MoSTe, W substituting for Mo (8-fold site) in a sheet, 1 in 12 / r²SCAN / substitution energy 0.48 eV
hafnium zirconium titanium nitride (HfZr₂TiN₄) [P4mm, No. 99], (110) slab, 11.2 Å film / r2SCAN+SOC / work function 2.23 eV
BaCu4P2 [C2/m] / PBEsol / bulk modulus B 80 GPa
SrSiV₂O₈ [P-3, No. 147] / HSE06 (remark: doubtful: it includes the strain energy of another functional's geometry) / ΔHf -2.73 eV atom⁻¹